reaction Mo(PhEt)2(g) → Mo(s) + 3/2 cyclo[C(CHCH2)CHCHCHCHCH](g) + 2 C2H4(g), PhEt: ethylbenzene by r2SCAN+rVV10//rev-vdW-DF2 (remark: this method missed its lab check, putting depositions too far uphill) → electronic reaction energy 1.94 eV, reaction free energy with each gas at 1 bar (200 °C) -0.44 eV, reaction free energy with each gas at 1 bar (300 °C) -0.91 eV, reaction free energy with each gas at 1 bar (400 °C) -1.36 eV
Si-terminated TaSi₂(10-12) slab with one Br atom substituted for Si in its uppermost atomic plane, off-site relaxation of Br by rev-vdW-DF2 (remark: this method missed its lab check on pure metals) → substitution energy (Br taken from gaseous HBr minus ½ H2, Si returned to solid Si) -1.00 eV, segregation energy (from the like site 4.2 Å deep, negative if this site is favored) -4.23 eV
Si4O5N2 on Si(001), Si atom (bonded to 4 Si at 2.36 to 2.47 Å; 1.9 Å from the defect's centre; 5.9 Å into the Si from the interface) at a Si vacancy (charge -1; spin moment 1 μB; 5.1 Å into the Si from the interface) in a stack by HSE06 ΔSCF (remark: atoms' shifts narrowly missed their lab check; one small model of the interface; the mean of any spin-split line; atoms move off their sites; the defect has rebonded away from its first site; the frozen core made Si's shifts 12% too large in test molecules) → core-level Si 2p binding-energy shift (relative to the mean line inside the Si without the defect) -0.30 eV
an isolated pair of neutral P and Cl atoms, lowest electronic state found, relative to the separate atoms by scalar-relativistic Hartree-Fock (remark: not checked against measurements) → interaction energy (0.45 Å apart) 876.7 eV, interaction energy (0.5 Å apart) 650.5 eV, interaction energy (0.6 Å apart) 384.8 eV, interaction energy (0.7 Å apart) 246.4 eV, interaction energy (0.8 Å apart) 166.8 eV, interaction energy (0.9 Å apart) 114.0 eV
H₂O(ads) → OH(ads) + H(ads) on the Ru(10-15) surface by RPBE//rev-vdW-DF2 (remark: not checked against measurements) → reaction energy (each species adsorbed separately) -0.77 eV
H₂O adsorbed on the bare a-InGaZnO₄ surface (a = amorphous), molecular adsorption, coverage 0.86 nm⁻² by r2SCAN+rVV10 (remark: one small patch, and a learned potential made the glass; at best metastable, as a reacted form is lower in r2SCAN+rVV10) → deformation energy of the surface 0.31 eV, deformation energy of the adsorbate 0.14 eV, interaction energy of the deformed adsorbate and surface -1.90 eV, nonlocal dispersion term of the adsorption energy -0.10 eV, zero-point energy change on adsorption 0.09 eV, highest harmonic wavenumber of the adsorbate 3829 cm-1
TiN [Fm-3m], (112) surface, unreconstructed, vicinal to N-ended (111), second lowest-energy edge termination in PBEsol at midway chemical potentials, whose least coordinated atom is Ti with 3 neighbours, with 1.3 fewer N atoms per period than the crystal and its terraces would have by DFT (PBEsol) (remark: not checked against measurements) → work function 3.90 eV; vs observed: TiN (Fm-3m): work function 3.75 eV
(-111)-oriented monoclinic ZrO₂ after surface hydroxylation (4.5 × 10¹⁴ OH/cm² in bridging sites), surface Zr atom (bonded to 6 O, and to O of the adsorbate; 1.6 Å below the adsorbate-free surface's top heavy atom) beside reacted MeSO3H (split into CH3O3S (on Zr) and H (on O)), adsorbate coverage of 0.75 per nm² by HSE06 ΔSCF on r2SCAN+rVV10 geometries (remark: its lab check passed, but had no case like this; other products may be lower; less sure for a transition metal in a compound) → core-level Zr 3d5/2 binding-energy shift (relative to the substrate's own line) -0.25 eV